DFT results

Compound & Space group & Theory & Remark & Energy of mixing from YIr3B2 and YIr3Al2 in the P6/mmm structure [meV/atom] \\
\hline
Y$_{2}$Ir$_{6}$Al$_{3}$B & #187 & DFT (r2SCAN) & doubtful: the cell and its end members may not have kept one structure & 67.71 \\